r2SCAN+rVV10 gives Ir2NiCu2Al3 (Cmm2) a density of states within about 0.4 eV of the Fermi level of 0.488 states/eV per atom.
MACE-MPA-0 (machine-learned potential) predicts that ordered Cd0.4Hg0.4Zn0.2Se0.6S0.4 (Cm) has a shear modulus (Hill average) of 14.97 GPa, a Young's modulus (Hill average) of 40.42 GPa, a highest zone-centre vibration of the computed cell of 257.4 cm⁻¹, an energy of mixing from Cd2Hg2ZnS5 and Cd2Hg2ZnSe5 in the Cm structure of 4.575 meV/atom, a Poisson's ratio (Hill average) of 0.350 and a longitudinal speed of sound in a polycrystal of 3.287 km/s.